DFT results

[r²SCAN] LaAuPb (P6_3/mmc): n(La 5d) per atom summed over filled states = 1.9, barycentre of the filled part of the La 5d band referenced to the Fermi energy = -2.46 eV, n(La 4f) per atom summed over filled states = 0.2, barycentre of the filled part of the La 4f band referenced to the Fermi energy = -1.65 eV, n(Au 5d) per atom summed over filled states = 9.6, barycentre of the filled part of the Au 5d band referenced to the Fermi energy = -4.89 eV